Relaxed structures from a DFT study of a Ge dangling bond (backed by three Ge) near the interface of SiO2 on Ge(001)

They can include metastable forms and reference structures, such as a clean host or a free molecule. Learned potentials proposed many of the starting structures, and made any amorphous part.

A reaction's end (Ge96H5O71Si30, charge +1), relaxed in r2SCAN:
202
Lattice="11.3532 0 0 0 11.3532 0 -0.0758 -0.4005 28.642" pbc="T T T"
O 11.344 5.666 0.337
O 5.633 11.225 0.361
Ge 9.81 10.075 0.667
Ge 6.952 6.889 0.824
Ge 10.276 4.363 0.888
Ge 4.501 10.042 1.042
Ge 6.695 1.082 1.097
Ge 1.966 1.806 1.119
Ge 3.619 3.642 1.091
Ge 1.133 6.775 1.125
Ge 8.443 5.468 2.166
Ge 11.177 8.554 2.162
Ge 0.045 2.733 2.317
Ge 5.656 8.356 2.327
Ge 8.454 11.255 2.305
Ge 5.473 2.716 2.387
Ge 2.706 5.471 2.428
Ge 2.853 11.274 2.382
Ge 9.826 7.016 3.602
Ge 9.897 1.327 3.684
Ge 7.03 4.119 3.672
Ge 4.198 6.936 3.713
Ge 1.329 9.825 3.657
Ge 7.097 9.774 3.748
Ge 4.216 1.259 3.894
Ge 1.328 4.111 3.889
Ge 8.455 2.719 5.11
Ge 5.638 5.541 5.128
Ge 11.23 5.613 5.126
Ge 2.748 8.386 5.088
Ge 11.3 11.239 5.115
Ge 8.482 8.356 5.152
Ge 5.668 11.18 5.199
Ge 2.774 2.689 5.254
Ge 9.839 4.169 6.542
Ge 4.173 9.778 6.548
Ge 9.897 9.802 6.549
Ge 1.332 1.274 6.6
Ge 7.074 1.288 6.572
Ge 4.225 4.136 6.585
Ge 1.342 6.987 6.552
Ge 7.035 6.961 6.559
Ge 5.638 2.704 7.99
Ge 11.273 2.743 7.952
Ge 2.777 5.558 7.964
Ge 8.439 5.555 7.992
Ge 5.601 8.369 7.955
Ge 11.301 8.401 7.996
Ge 2.767 11.205 7.981
Ge 8.479 11.214 7.973
Ge 4.197 1.272 9.389
Ge 9.881 1.313 9.365
Ge 1.361 4.13 9.389
Ge 7.044 4.13 9.415
Ge 4.198 6.966 9.388
Ge 9.867 6.971 9.411
Ge 1.356 9.818 9.425
Ge 7.019 9.795 9.366
Ge 11.285 -0.073 10.802
Ge 2.777 2.689 10.806
Ge 8.468 2.692 10.8
Ge 5.609 5.546 10.81
Ge 11.303 5.546 10.815
Ge 2.8 8.396 10.798
Ge 8.426 8.403 10.809
Ge 5.612 11.2 10.802
Ge 7.048 1.259 12.197
Ge 4.213 4.099 12.213
Ge 9.898 4.083 12.22
Ge 1.387 6.993 12.196
Ge 7.005 6.982 12.241
Ge 9.823 9.888 12.188
Ge 1.355 1.296 12.268
Ge 4.195 9.8 12.254
Ge 11.301 8.502 13.502
Ge 5.653 2.655 13.609
Ge 2.805 5.538 13.592
Ge 8.451 5.513 13.564
Ge 2.751 -0.159 13.68
Ge 8.408 -0.111 13.707
Ge 11.295 2.694 13.719
Ge 5.578 8.384 13.709
Ge 9.924 6.997 14.804
Ge 4.186 1.282 15.04
Ge 7.082 4.072 15.006
Ge 1.342 4.223 15.068
Ge 4.139 6.955 15.111
Ge 1.345 9.766 15.117
Ge 9.848 1.278 15.167
Ge 6.978 9.799 15.152
Ge 0.377 6.191 16.2
Ge 3.048 3.016 16.304
Ge 5.487 5.308 16.341
Ge 8.703 8.467 16.267
Ge 8.798 3.073 16.436
Ge 2.234 7.858 16.358
Ge 5.532 -0.099 16.533
Ge 11.015 10.919 16.512
H 9.877 4.141 16.597
O 9.97 9.538 16.845
O 4.225 4.202 16.914
O 6.627 1.007 17.379
O 2.444 2.336 17.837
O 6.459 5.692 17.791
O 10.857 6.059 17.755
O 8.274 7.657 17.768
H 2.521 8.186 17.82
O 4.584 10.45 17.827
O 8.378 2.727 18.133
O 5.704 8.11 18.115
O 11.282 0.004 18.22
Si 6.934 7.097 18.448
Si 7.046 1.954 18.624
O 1.275 4.521 18.734
Si 5.158 9.397 18.923
O 5.885 2.998 19.005
Si 2.212 3.273 19.127
Si 0.148 5.592 19.158
O 8.938 10.585 19.338
Si 10.543 10.74 19.528
O 3.56 3.91 19.721
O 6.388 10.014 19.746
O 0.82 6.873 19.89
O 11.062 9.254 19.889
O 7.283 1.115 19.98
O 4.043 8.889 19.962
O 10.39 4.91 20.098
O 7.257 7.037 20.057
Si 5.082 3.746 20.161
Si 7.625 10.912 20.208
O 1.565 2.417 20.339
O 5.591 5.227 20.478
O 10.835 0.367 20.783
Si 0.494 8.188 20.773
Si 6.879 5.893 21.145
O 9.544 2.635 21.206
Si 9.569 4.248 21.308
O 8.064 4.811 21.284
Si 3.394 8.396 21.346
O 1.855 8.88 21.322
O 3.37 6.771 21.473
O 5.159 2.99 21.601
O 1.666 4.556 21.846
O 7.855 10.65 21.784
Si 10.438 1.461 21.892
Si 1.605 2.909 21.884
O 11.052 7.676 22.101
Si 2.664 5.698 22.469
O 0.357 2.18 22.581
O 4.189 9.069 22.591
O 2.889 2.431 22.73
O 10.295 4.615 22.718
O 6.49 6.411 22.652
Si 4.248 3.283 22.906
O 9.655 0.706 23.095
Si 8.175 0.084 23.153
O 3.865 4.841 23.166
O 7.161 1.327 23.395
O 4.847 0.139 23.542
O 1.769 6.587 23.487
Si 0.363 7.408 23.559
Si 4.338 9.999 23.902
Si 5.772 1.275 24.198
O 5.061 2.721 24.178
Si 9.915 5.157 24.178
O 8.324 5.362 24.175
Si 7.075 6.356 24.161
O 0.61 8.846 24.241
O 7.952 10.405 24.375
O 10.687 6.544 24.456
O 7.544 7.83 24.582
O 2.899 10.185 24.596
O 5.482 9.398 24.896
Si 7.082 9.276 25.129
Si 1.624 9.499 25.298
O 10.221 4.128 25.402
O 6.135 5.764 25.398
O 6.061 0.997 25.797
O 8.274 2.454 26.038
O 2.208 8.319 26.244
O 0.796 10.573 26.194
Si 9.229 3.669 26.584
H 9.661 8.025 26.609
Si 6.937 1.936 26.747
O 7.49 9.351 26.706
O 5.992 3.444 26.837
Si 6.578 5.1 26.801
O 8.159 4.866 26.943
H 5.108 3.363 27.261
Si 8.63 8.531 27.542
Si 2.439 8.347 27.836
Si 0.786 10.835 27.796
O 9.931 3.199 27.941
O 1.637 0.829 28.081
O 5.911 5.688 28.136
O 7.182 1.484 28.233
O 3.944 8.802 28.195
H 3.837 3.574 28.25
O 2.078 6.898 28.417
O 7.993 7.318 28.378
O 10.705 -0.367 28.527
O 1.45 9.492 28.474

A reaction's end (Ge96H5O71Si30, charge +1), relaxed in r2SCAN:
202
Lattice="11.3532 0 0 0 11.3532 0 -0.0758 -0.4005 28.642" pbc="T T T"
O 8.124 7.88 0.04
O 11.346 5.703 0.438
O 5.668 11.196 0.428
Ge 3.817 3.857 0.584
Ge 9.843 10.126 0.621
Ge 6.927 6.855 0.822
Ge 10.3 4.357 0.906
Ge 2.147 1.948 1.015
Ge 6.674 1.145 1.084
Ge 4.503 10.04 1.067
Ge 1.192 6.762 1.198
Ge 8.436 5.45 2.192
Ge 11.182 8.576 2.176
Ge 0.121 2.687 2.281
Ge 5.363 2.818 2.322
Ge 8.454 11.27 2.294
Ge 2.835 -0.023 2.361
Ge 2.823 5.359 2.379
Ge 5.639 8.313 2.358
Ge 7.008 4.082 3.648
Ge 9.819 7.025 3.581
Ge 1.342 9.851 3.642
Ge 9.916 1.336 3.653
Ge 4.162 6.915 3.714
Ge 7.097 9.772 3.712
Ge 1.347 4.122 3.84
Ge 4.235 1.285 3.85
Ge 8.46 2.715 5.109
Ge 5.638 5.531 5.134
Ge 11.23 5.611 5.116
Ge 2.744 8.395 5.1
Ge 11.307 11.253 5.126
Ge 2.78 2.698 5.25
Ge 8.48 8.36 5.165
Ge 5.665 11.18 5.188
Ge 9.845 4.168 6.532
Ge 1.335 6.986 6.543
Ge 4.18 9.78 6.543
Ge 9.902 9.808 6.541
Ge 1.345 1.283 6.596
Ge 7.076 1.282 6.558
Ge 4.226 4.134 6.584
Ge 7.035 6.954 6.553
Ge 5.642 2.696 8.003
Ge 11.276 2.745 7.968
Ge 2.774 5.56 7.979
Ge 8.445 5.552 8.006
Ge 5.605 8.367 7.971
Ge 11.299 8.398 8.013
Ge 2.776 11.206 7.997
Ge 8.479 11.214 7.99
Ge 4.201 1.272 9.4
Ge 9.885 1.311 9.373
Ge 1.364 4.129 9.398
Ge 7.045 4.128 9.42
Ge 4.2 6.964 9.396
Ge 9.867 6.971 9.421
Ge 1.358 9.819 9.429
Ge 7.024 9.792 9.374
Ge 11.286 -0.076 10.827
Ge 2.78 2.689 10.834
Ge 8.473 2.693 10.823
Ge 5.611 5.541 10.833
Ge 11.307 5.547 10.838
Ge 2.801 8.395 10.82
Ge 8.427 8.402 10.838
Ge 5.616 11.197 10.829
Ge 7.056 1.256 12.215
Ge 4.217 4.095 12.236
Ge 9.905 4.084 12.236
Ge 1.389 6.992 12.215
Ge 9.825 9.887 12.21
Ge 1.358 1.293 12.289
Ge 7.004 6.979 12.259
Ge 4.195 9.798 12.271
Ge 11.303 8.501 13.538
Ge 5.657 2.647 13.641
Ge 2.81 5.538 13.623
Ge 8.454 5.51 13.594
Ge 2.755 -0.159 13.713
Ge 8.415 -0.11 13.743
Ge 5.579 8.382 13.737
Ge 11.297 2.694 13.75
Ge 9.929 6.991 14.833
Ge 7.089 4.063 15.028
Ge 4.193 1.275 15.072
Ge 1.345 4.226 15.091
Ge 4.141 6.958 15.14
Ge 1.35 9.764 15.147
Ge 9.851 1.284 15.2
Ge 6.98 9.797 15.171
Ge 0.379 6.189 16.242
Ge 3.053 3.016 16.336
Ge 8.706 8.467 16.3
Ge 5.501 5.309 16.366
Ge 2.241 7.861 16.399
Ge 8.8 3.076 16.481
Ge 5.542 -0.108 16.572
H 9.877 4.147 16.637
Ge 11.024 10.927 16.552
O 9.97 9.548 16.849
O 4.23 4.208 16.924
O 6.65 1 17.388
O 6.501 5.689 17.79
O 10.847 6.051 17.781
O 8.283 7.675 17.804
O 2.439 2.333 17.856
H 2.535 8.194 17.859
O 4.601 10.434 17.857
O 5.705 8.087 18.145
O 8.375 2.721 18.168
O 11.3 0.002 18.252
Si 6.948 7.089 18.484
Si 7.04 1.943 18.652
O 1.27 4.516 18.735
O 5.866 2.98 18.998
Si 5.176 9.38 18.96
Si 2.205 3.272 19.152
Si 0.144 5.579 19.189
O 8.956 10.611 19.36
Si 10.559 10.74 19.568
O 3.558 3.916 19.717
O 6.424 9.992 19.754
O 0.816 6.866 19.903
O 11.065 9.243 19.899
O 7.265 1.104 20.004
O 4.059 8.888 19.996
O 10.391 4.879 20.115
O 7.278 7.019 20.083
Si 5.078 3.742 20.166
Si 7.64 10.908 20.243
O 1.562 2.417 20.36
O 5.604 5.223 20.447
O 10.865 0.356 20.822
Si 0.499 8.182 20.793
O 9.554 2.609 21.238
Si 6.883 5.866 21.165
Si 9.571 4.224 21.337
O 8.064 4.776 21.281
O 1.861 8.882 21.324
Si 3.4 8.396 21.382
O 3.373 6.771 21.494
O 5.162 2.991 21.598
O 7.878 10.64 21.81
Si 10.451 1.444 21.938
Si 1.615 2.905 21.912
O 1.673 4.552 21.857
O 11.06 7.674 22.118
Si 2.671 5.691 22.491
O 0.371 2.173 22.613
O 4.185 9.079 22.621
O 2.906 2.422 22.735
O 10.306 4.609 22.733
O 6.472 6.363 22.66
Si 4.267 3.272 22.923
O 9.673 0.675 23.13
Si 8.185 0.063 23.197
O 3.876 4.833 23.167
O 7.174 1.303 23.418
O 1.77 6.581 23.502
O 4.861 0.139 23.589
Si 0.364 7.4 23.582
Si 4.345 10.005 23.941
O 5.093 2.721 24.176
Si 9.911 5.149 24.198
O 8.323 5.341 24.157
Si 7.052 6.309 24.182
Si 5.796 1.273 24.256
O 0.619 8.838 24.26
O 7.961 10.365 24.402
O 10.679 6.543 24.467
O 7.526 7.799 24.555
O 2.901 10.181 24.63
O 5.48 9.379 24.927
Si 7.081 9.23 25.139
Si 1.625 9.494 25.323
O 10.223 4.134 25.423
O 6.122 5.717 25.394
O 6.096 1.008 25.833
H 1.735 3.79 25.775
H 2.346 4.213 25.813
O 8.302 2.445 26.095
O 0.785 10.56 26.218
O 2.204 8.315 26.275
Si 9.205 3.695 26.603
H 9.606 7.834 26.666
O 7.488 9.252 26.72
Si 6.881 2.055 26.786
Si 6.537 4.982 26.797
O 6.018 3.444 26.882
O 8.17 4.926 26.955
Si 8.638 8.484 27.573
Si 0.825 10.865 27.812
Si 2.446 8.355 27.863
O 9.959 3.252 27.956
O 1.702 0.842 28.051
O 5.945 5.786 28.087
O 7.215 1.46 28.239
O 3.955 8.806 28.219
O 2.078 6.918 28.465
O 1.47 9.515 28.5
O 10.763 -0.301 28.576

A reaction's end (Ge96H5O71Si30, charge +1), relaxed in r2SCAN:
202
Lattice="11.3532 0 0 0 11.3532 0 -0.0758 -0.4005 28.642" pbc="T T T"
O 5.643 11.16 0.34
O 11.309 5.678 0.365
Ge 9.845 10.085 0.644
Ge 10.283 4.339 0.895
Ge 6.67 1.08 1.042
Ge 7.034 6.931 0.978
Ge 2.008 1.825 1.105
Ge 3.649 3.665 1.068
Ge 1.13 6.766 1.126
Ge 4.519 10.002 1.06
Ge 8.463 5.385 2.219
Ge 11.181 8.551 2.157
Ge 0.066 2.712 2.311
Ge 8.446 11.267 2.259
Ge 5.452 2.685 2.383
Ge 2.708 5.456 2.425
Ge 5.651 8.367 2.42
Ge 2.856 11.264 2.368
Ge 9.826 7.018 3.608
Ge 9.893 1.315 3.667
Ge 6.997 4.072 3.696
Ge 4.177 6.912 3.744
Ge 1.329 9.82 3.654
Ge 7.131 9.805 3.769
Ge 4.21 1.242 3.899
Ge 1.322 4.109 3.887
Ge 8.459 2.699 5.115
Ge 5.629 5.522 5.145
Ge 11.225 5.603 5.132
Ge 2.74 8.385 5.099
Ge 11.296 11.235 5.11
Ge 8.488 8.355 5.165
Ge 5.667 11.18 5.212
Ge 2.767 2.681 5.251
Ge 9.834 4.159 6.546
Ge 1.326 1.269 6.599
Ge 7.076 1.282 6.586
Ge 4.216 4.119 6.596
Ge 1.335 6.981 6.56
Ge 7.033 6.954 6.56
Ge 4.173 9.77 6.555
Ge 9.905 9.799 6.557
Ge 5.636 2.696 8
Ge 11.271 2.736 7.956
Ge 2.771 5.549 7.97
Ge 8.436 5.549 7.994
Ge 5.6 8.36 7.959
Ge 11.3 8.396 8.006
Ge 2.764 11.202 7.981
Ge 8.48 11.206 7.981
Ge 4.194 1.265 9.394
Ge 9.88 1.308 9.371
Ge 1.356 4.123 9.394
Ge 7.041 4.127 9.42
Ge 4.196 6.959 9.391
Ge 9.863 6.965 9.415
Ge 1.356 9.815 9.428
Ge 7.017 9.786 9.37
Ge 11.284 -0.077 10.807
Ge 2.774 2.684 10.811
Ge 8.466 2.689 10.802
Ge 5.606 5.54 10.815
Ge 11.299 5.541 10.818
Ge 2.8 8.393 10.798
Ge 8.424 8.397 10.814
Ge 5.609 11.193 10.803
Ge 7.046 1.254 12.196
Ge 4.209 4.094 12.217
Ge 9.895 4.08 12.222
Ge 1.385 6.991 12.194
Ge 7.002 6.977 12.243
Ge 9.822 9.884 12.192
Ge 1.354 1.292 12.274
Ge 4.192 9.797 12.255
Ge 11.304 8.501 13.504
Ge 5.652 2.648 13.607
Ge 2.799 5.536 13.591
Ge 8.449 5.509 13.567
Ge 2.752 -0.162 13.686
Ge 8.407 -0.112 13.708
Ge 11.292 2.693 13.721
Ge 5.574 8.38 13.706
Ge 9.927 6.995 14.802
Ge 4.187 1.279 15.045
Ge 7.078 4.066 15.003
Ge 1.336 4.225 15.069
Ge 4.132 6.956 15.108
Ge 1.342 9.766 15.124
Ge 6.973 9.796 15.144
Ge 9.844 1.281 15.17
Ge 0.372 6.19 16.21
Ge 3.043 3.016 16.298
Ge 5.48 5.306 16.327
Ge 8.705 8.473 16.251
Ge 8.794 3.075 16.441
Ge 2.231 7.857 16.363
Ge 5.538 -0.103 16.535
Ge 11.013 10.926 16.517
H 9.87 4.148 16.596
O 9.961 9.549 16.839
O 4.214 4.208 16.907
O 6.658 0.987 17.366
O 8.282 7.654 17.746
O 2.43 2.331 17.825
O 6.465 5.695 17.763
O 10.851 6.062 17.764
H 2.529 8.184 17.823
O 4.596 10.457 17.837
O 8.377 2.726 18.137
O 5.714 8.117 18.104
O 11.274 0.01 18.225
Si 6.941 7.096 18.426
Si 7.047 1.941 18.617
O 1.273 4.523 18.722
Si 5.169 9.395 18.927
O 5.867 2.973 18.969
Si 2.199 3.268 19.117
Si 0.147 5.589 19.165
O 8.94 10.583 19.358
Si 10.545 10.739 19.537
O 3.552 3.897 19.707
O 6.395 10.003 19.762
O 0.82 6.869 19.897
O 11.072 9.251 19.88
O 7.276 1.11 19.978
O 7.274 7.026 20.029
O 4.047 8.878 19.953
Si 5.078 3.735 20.13
O 10.398 4.895 20.108
Si 7.625 10.911 20.227
O 1.545 2.415 20.325
O 5.597 5.22 20.418
O 10.845 0.358 20.795
Si 0.501 8.191 20.773
Si 6.88 5.877 21.105
O 9.547 2.619 21.215
Si 9.567 4.233 21.312
O 8.061 4.793 21.262
Si 3.401 8.396 21.344
O 1.862 8.885 21.32
O 3.366 6.772 21.471
O 5.172 2.995 21.572
O 1.659 4.551 21.832
O 7.855 10.659 21.804
Si 10.445 1.45 21.905
Si 1.606 2.904 21.872
O 11.058 7.691 22.104
Si 2.659 5.691 22.458
O 0.365 2.176 22.584
O 6.473 6.406 22.598
O 4.205 9.073 22.582
O 2.902 2.424 22.694
O 10.28 4.605 22.729
Si 4.259 3.279 22.879
O 9.669 0.692 23.11
O 3.865 4.836 23.139
Si 8.181 0.087 23.178
O 7.177 1.332 23.418
O 4.873 0.146 23.536
O 1.761 6.57 23.484
Si 0.361 7.4 23.561
Si 4.353 10.013 23.888
O 5.075 2.735 24.146
Si 7.045 6.356 24.109
Si 5.782 1.29 24.219
Si 9.887 5.163 24.182
O 8.294 5.364 24.151
O 0.628 8.824 24.267
O 10.665 6.55 24.445
O 7.96 10.4 24.399
O 7.52 7.829 24.522
O 2.905 10.2 24.566
O 5.476 9.399 24.903
Si 7.078 9.26 25.118
O 6.075 5.767 25.319
Si 1.657 9.496 25.292
O 10.174 4.167 25.433
O 6.038 1.031 25.81
O 8.222 2.495 26.065
O 2.294 8.337 26.236
O 0.827 10.555 26.204
Si 9.152 3.713 26.598
H 9.622 7.889 26.629
Si 6.504 4.987 26.671
O 7.476 9.253 26.704
Si 6.814 2.076 26.765
O 5.947 3.487 26.858
O 8.098 4.952 26.953
Si 8.646 8.502 27.553
H 5.201 6.585 27.767
Si 2.467 8.312 27.833
Si 0.851 10.842 27.798
O 9.87 3.24 27.952
O 5.855 5.894 27.975
O 1.685 0.846 28.069
O 7.14 1.503 28.219
H 3.924 3.612 28.271
O 4.007 8.594 28.271
O 2.007 6.869 28.357
O 1.562 9.515 28.474
O 10.786 -0.371 28.557
O 8.038 7.393 28.56

A reaction's end (Ge96H5O71Si30, charge +1), relaxed in r2SCAN:
202
Lattice="11.3532 0 0 0 11.3532 0 -0.0758 -0.4005 28.642" pbc="T T T"
O 8.121 7.88 0.044
O 11.344 5.698 0.438
O 5.667 11.19 0.428
Ge 3.816 3.851 0.584
Ge 9.844 10.12 0.62
Ge 6.926 6.849 0.823
Ge 10.3 4.351 0.907
Ge 2.147 1.942 1.016
Ge 6.673 1.138 1.085
Ge 4.503 10.034 1.069
Ge 1.191 6.757 1.197
Ge 8.436 5.444 2.192
Ge 11.183 8.571 2.175
Ge 0.121 2.681 2.282
Ge 5.363 2.812 2.322
Ge 8.454 11.264 2.293
Ge 2.835 -0.029 2.362
Ge 2.823 5.355 2.379
Ge 5.639 8.307 2.36
Ge 7.007 4.076 3.648
Ge 9.819 7.02 3.581
Ge 1.341 9.845 3.643
Ge 9.916 1.33 3.653
Ge 4.162 6.909 3.715
Ge 7.097 9.766 3.713
Ge 1.347 4.117 3.839
Ge 4.235 1.28 3.851
Ge 8.46 2.709 5.108
Ge 5.638 5.526 5.135
Ge 11.23 5.606 5.115
Ge 2.744 8.39 5.101
Ge 11.307 11.248 5.126
Ge 2.78 2.693 5.249
Ge 8.481 8.355 5.165
Ge 5.665 11.176 5.189
Ge 9.845 4.162 6.532
Ge 1.335 6.98 6.543
Ge 4.181 9.775 6.544
Ge 9.903 9.802 6.542
Ge 1.346 1.278 6.596
Ge 7.076 1.276 6.558
Ge 4.226 4.128 6.584
Ge 7.036 6.948 6.553
Ge 5.642 2.691 8.003
Ge 11.276 2.74 7.968
Ge 8.446 5.547 8.006
Ge 2.774 5.554 7.979
Ge 5.606 8.362 7.971
Ge 11.3 8.393 8.013
Ge 2.776 11.201 7.997
Ge 8.48 11.21 7.99
Ge 4.201 1.267 9.4
Ge 9.885 1.306 9.373
Ge 1.365 4.124 9.398
Ge 7.046 4.123 9.42
Ge 4.201 6.958 9.395
Ge 9.867 6.966 9.421
Ge 1.358 9.814 9.429
Ge 7.024 9.787 9.374
Ge 11.287 -0.081 10.827
Ge 2.78 2.684 10.835
Ge 8.473 2.687 10.824
Ge 5.611 5.536 10.833
Ge 11.307 5.541 10.838
Ge 2.802 8.39 10.819
Ge 8.428 8.396 10.838
Ge 5.616 11.192 10.829
Ge 7.056 1.251 12.215
Ge 4.217 4.09 12.236
Ge 9.905 4.079 12.237
Ge 1.39 6.986 12.214
Ge 9.826 9.882 12.21
Ge 1.358 1.288 12.289
Ge 7.005 6.974 12.259
Ge 4.195 9.793 12.271
Ge 11.303 8.494 13.538
Ge 5.657 2.641 13.642
Ge 2.809 5.532 13.623
Ge 8.453 5.504 13.594
Ge 2.756 -0.165 13.713
Ge 8.415 -0.116 13.744
Ge 5.579 8.376 13.736
Ge 11.297 2.688 13.75
Ge 9.928 6.985 14.832
Ge 7.09 4.057 15.028
Ge 4.193 1.268 15.072
Ge 1.345 4.219 15.092
Ge 4.141 6.952 15.139
Ge 1.35 9.758 15.147
Ge 9.852 1.278 15.2
Ge 6.98 9.791 15.171
Ge 0.378 6.182 16.241
Ge 3.052 3.008 16.337
Ge 8.705 8.46 16.3
Ge 5.5 5.303 16.366
Ge 2.24 7.854 16.398
Ge 8.8 3.07 16.481
Ge 5.542 -0.114 16.572
H 9.877 4.141 16.636
Ge 11.024 10.919 16.553
O 4.229 4.201 16.923
O 9.969 9.541 16.85
O 6.65 0.994 17.388
O 6.497 5.681 17.791
O 10.848 6.045 17.782
O 8.283 7.664 17.803
O 2.438 2.326 17.857
H 2.535 8.186 17.857
O 4.601 10.429 17.857
O 5.707 8.083 18.143
O 8.375 2.716 18.168
O 11.299 -0.005 18.253
Si 6.947 7.082 18.483
Si 7.04 1.937 18.652
O 1.266 4.507 18.736
O 5.865 2.973 18.999
Si 5.177 9.374 18.959
Si 2.204 3.265 19.153
Si 0.143 5.573 19.189
O 8.956 10.603 19.361
Si 10.559 10.733 19.569
O 3.558 3.913 19.714
O 6.423 9.986 19.755
O 0.818 6.859 19.903
O 11.065 9.236 19.901
O 7.266 1.097 20.003
O 4.059 8.879 19.993
O 10.389 4.877 20.116
O 7.277 7.012 20.082
Si 5.076 3.735 20.166
Si 7.64 10.902 20.244
O 1.564 2.41 20.362
O 5.604 5.215 20.45
O 10.865 0.35 20.822
Si 0.501 8.176 20.794
O 9.556 2.603 21.238
Si 6.882 5.86 21.166
Si 9.571 4.219 21.338
O 8.063 4.77 21.283
O 1.862 8.876 21.325
Si 3.401 8.39 21.381
O 3.373 6.765 21.495
O 5.158 2.983 21.597
O 7.877 10.635 21.811
Si 10.451 1.438 21.938
Si 1.615 2.899 21.914
O 1.673 4.545 21.859
O 11.062 7.667 22.118
Si 2.672 5.685 22.492
O 0.37 2.167 22.614
O 4.188 9.073 22.619
O 2.905 2.417 22.739
O 10.306 4.602 22.734
O 6.472 6.358 22.66
Si 4.267 3.266 22.925
O 9.672 0.669 23.13
Si 8.185 0.058 23.198
O 3.877 4.827 23.168
O 7.174 1.297 23.419
O 1.772 6.575 23.505
O 4.862 0.134 23.589
Si 0.365 7.393 23.583
Si 4.345 9.999 23.939
O 5.094 2.716 24.177
Si 9.912 5.142 24.199
O 8.323 5.336 24.157
Si 7.052 6.304 24.182
Si 5.796 1.268 24.257
O 0.617 8.831 24.262
O 7.961 10.36 24.403
O 10.681 6.535 24.468
O 7.526 7.793 24.555
O 2.9 10.175 24.625
O 5.48 9.373 24.926
Si 7.08 9.225 25.139
Si 1.625 9.489 25.322
O 10.222 4.127 25.423
O 6.122 5.712 25.395
H 1.807 3.676 25.679
H 2.331 4.203 25.698
O 6.094 1.002 25.834
O 8.301 2.439 26.096
O 0.787 10.556 26.217
O 2.207 8.311 26.274
Si 9.205 3.689 26.604
H 9.602 7.825 26.668
O 7.487 9.246 26.72
Si 6.88 2.05 26.787
Si 6.537 4.977 26.798
O 6.018 3.439 26.883
O 8.17 4.92 26.956
Si 8.636 8.479 27.574
Si 0.826 10.86 27.811
Si 2.446 8.349 27.863
O 9.958 3.245 27.958
O 1.702 0.837 28.05
O 5.945 5.782 28.087
O 7.213 1.455 28.24
O 3.955 8.797 28.222
O 2.074 6.912 28.462
O 1.471 9.51 28.499
O 10.764 -0.306 28.575
